Computed values

FeGeMnRu [#216]
functional: r2SCAN meta-GGA
plasma frequency: 3.23 eV
RMS Fermi velocity: 2.93 ×10⁵ m/s
λ × ρ_0: 15.1 ×10⁻¹⁶ Ω m²

BiNb12Sn3 [#47]
functional: r2SCAN meta-GGA
plasma frequency: 2.79 eV
RMS Fermi velocity: 2.06 ×10⁵ m/s
λ × ρ_0: 14.9 ×10⁻¹⁶ Ω m²
lowest plasma frequency ω_p: 2.71 eV
largest principal plasma frequency: 2.84 eV
resistivity × MFP along the best axis: 14.4 ×10⁻¹⁶ Ω m²